First-principles data

We ran PBE0-D3(BJ)//ωB97X-D3(BJ) on the gas-phase dissociative ionization e⁻ + SF3Cl → SF2Cl + F⁺ + 2 e⁻ (remark: not checked against measurements) and found that its thermochemical threshold at 0 K is 21.02 eV. We ran ωB97M-V//ωB97X-D3(BJ) on the reaction SiHBrI(g) + e⁻ → SiHI⁺(g) + Br(g) + 2e⁻ (remark: not checked against measurements) and found that its thermochemical threshold at 0 K is 11.28 eV. When the dissociation of an isolated OsO2Cl molecule into OsOCl and O⁻ upon capture of a free electron is calculated with CCSD(T)//ωB97X-D3(BJ) (remark: not checked against measurements; some of this molecule's thresholds have a large triples correction; includes a large, rough spin-orbit shift), the thermochemical threshold at 0 K is 4.55 eV. When the gas-phase dissociative ionization e⁻ + GaMe(OH) → GaMe + OH⁺ + 2 e⁻ is calculated with ωB97M-V//ωB97X-D3(BJ) (remark: not checked against measurements), the thermochemical threshold at 0 K is 15.81 eV.